Computed values

compound & symmetry & functional & magnetic moment per atom [μB/atom] \\
\hline
zinc-blende FeAs & F-43m & r2SCAN & 0.00 \\
Fe$_{2}$CN & P$\bar{4}$2m, tetragonal & r2SCAN & 0.00 \\
Ti$_{3}$C & P6$_{3}$/mcm, hexagonal & r2SCAN & 0.00 \\
CsBi2CuS4 & Cmc21 & r2SCANh & 0.00 \\
orthorhombic NiBaO2 & #63 & r2SCAN+U & 0.00 \\
TiMo$_{2}$Fe$_{2}$Ru$_{4}$Zn$_{2}$Sb & I4/mmm, tetragonal & r2SCAN & 0.00 \\
SrTaCu$_{2}$As$_{3}$ & C2, monoclinic & r2SCAN+rVV10 & 0.00 \\
Co$_{2}$As$_{2}$O$_{7}$ & C2, monoclinic & r2SCAN+U & 0.00 \\